First-principles data

UK$_2$O$_4$ (I4/mmm) by HISS+SOC -> calculated smallest direct gap 4.735 eV
Pt$_3$Y$_2$Si (R$\bar{3}$m) by DFT-r2SCAN -> formation energy -1.21 eV/atom
Ca$_3$MgSr$_2$Ba$_6$ (Imm2) by r2SCAN+SOC -> volume 52.6 Å³/atom
Pb$_3$SnCa$_2$Te$_6$ (C2) by DFT-HSE06 -> mean distance from Pb to its 6 nearest neighbours 3.251 Å, mean distance from Sn to its 6 nearest neighbours 3.203 Å
NaHS (I4/m), +1.2% biaxial strain in the (001) plane by PBEsol+D3 -> energy relative to the unstrained cell 0.578 meV/atom, mean in-plane stress, positive in tension 0.718 GPa
Nb5Ga (P2/m), +1.5% uniaxial strain along [100] by optB88-vdW -> density of states within about 0.2 eV of the Fermi level 0.865 states/eV per atom, energy relative to the unstrained cell 1.308 meV/atom, uniaxial stress, positive in tension 1.821 GPa
Ta2NbSn3Se6 (P-62m) by HSE12s -> calculated band gap 0.00 eV
Zn$_4$MgSSe$_4$ (I$\bar{4}$m2), [001] axis strained by +2%, remaining dimensions unchanged by vdW-DF3-opt2 -> energy relative to the unstrained cell 1.600 meV/atom, uniaxial stress, positive in tension 1.618 GPa
Mg2ZrO4 (Imma) by HISS -> calculated band gap 6.37 eV
HgZnCuBTe$_4$ (I$\bar{4}$) by DFT-PBEsol (remark: without LO-TO splitting) -> highest zone-center phonon frequency 526 cm-1
ScSbFe2O6 (R3), on the lattice of ScSbNi2O6 by DFT-r2SCAN -> net magnetic moment 0.80 μB/atom
BiAuCa$_2$ (Fm$\bar{3}$m), (001) biaxial strain, ε = -2.25% by DFT (LDA) -> lowest optical phonon at the zone centre (negative if imaginary) 42.53 cm⁻¹
Zn$_3$CaSr$_2$ (P4/mmm) by BLYP -> density of states within about 0.2 eV of the Fermi level 0.656 states/eV per atom
ScCaKF$_6$ (P$\bar{6}$) by PET-MAD-S 1.6 (machine-learned potential) -> volume 12.2 Å³/atom
ordered InP$_{0.5}$As$_{0.5}$ (C2/m) by DFT-PBEsol -> shear modulus (Hill average) 27.94 GPa, Young's modulus (Hill average) 71.67 GPa, Poisson's ratio (Hill average) 0.283, Vickers hardness (empirical estimate) 4.219 GPa, longitudinal speed of sound in a polycrystal 4.226 km/s
MoRu3RhAl3 (Amm2) by DFT-PBEsol (remark: without LO-TO splitting) -> highest zone-center phonon frequency 346 cm-1
Be$_2$Cd$_3$Se$_2$Te$_3$ (R3m) by PET-OMAD-S (machine-learned potential) -> lowest optical phonon at the zone centre (negative if imaginary) 20.74 cm⁻¹
GaAgHf$_4$N$_2$ (P$\bar{6}$m2) by DFT-r2SCAN -> resistivity from phonons at 300 K (in the basal plane) 29.03 μΩ cm, resistivity from phonons at 300 K (along c) 68.61 μΩ cm, electrons' mean free path at 300 K 5.582 nm
CoGe$_2$ (Cmce) by vdW-DF3-opt2 -> calculated band gap 0.00 eV; vs experimental value: CoGe2 (phase not stated): band gap = 0 eV (metallic, no gap)
V (Im$\bar{3}$m), uniaxial strain ε = +1.5% along [111] by r2SCAN+rVV10 -> resistivity times mean free path, ρλ (along c) 3.399 10⁻¹⁶ Ω m², energy relative to the unstrained cell 0.695 meV/atom, uniaxial stress, positive in tension 1.089 GPa
Ba$_2$SeSI$_2$ (C2) by BLYP+D3 -> volume 38.3 Å³/atom
Pd4ZnGaP (P4/mmm) by PET-OMat-S (machine-learned potential) -> formation energy -0.49 eV/atom
GaNbY (P4/nmm) by DFT-HSE06 -> density of states within about 0.2 eV of the Fermi level 0.319 states/eV per atom
ordered Si$_{0.5}$Ge$_{0.125}$Sn$_{0.375}$ (P2), uniaxial strain ε = +1.2% along [001] by DFT-r2SCAN -> density of states within about 0.2 eV of the Fermi level 0.015 states/eV per atom, energy relative to the unstrained cell 0.975 meV/atom, uniaxial stress, positive in tension 1.026 GPa
Zn$_3$Hg$_2$S$_2$Te$_3$ (R3m), [1$\bar{1}$00], [11$\bar{2}$0] shear strain component = +4.5% by Stillinger-Weber (force field) (remark: without LO-TO splitting) -> highest zone-center phonon frequency 402 cm-1
stannite CdAg$_2$GeSe$_4$ by DFT-r2SCAN -> formation energy -0.37 eV/atom
Cs$_3$FI$_2$ (P$\bar{3}$m1) by DFT-PBEsol -> bulk modulus 13 GPa
Ga3AlSb3As (Cm) by DFT-HSE06 -> mean electron effective mass 0.05 m_e
Co$_5$Ge (P2/m) by r2SCAN+rVV10 -> density of states within about 0.4 eV of the Fermi level 0.733 states/eV per atom, spin polarisation near the Fermi level -54.61 %, largest spin moment on one atom 1.788 μB
InRbSe (Cmcm), uniaxial strain ε = -1% along [010] by DFT-r2SCAN -> energy relative to the unstrained cell 0.480 meV/atom, uniaxial stress, positive in tension -0.459 GPa
HgCd$_2$SSe$_2$ (P1) by DFT-r2SCAN -> hole mass (harmonic mean over directions) 0.171 m_e, highest zone-centre vibration of the computed cell 271.7 cm⁻¹, energy of mixing from Cd3SSe2 and Hg3SSe2 in the Cc structure 1.243 meV/atom
AuIn$_4$Sb$_5$ (R3m) by AM05 -> density of states within about 0.2 eV of the Fermi level 0.429 states/eV per atom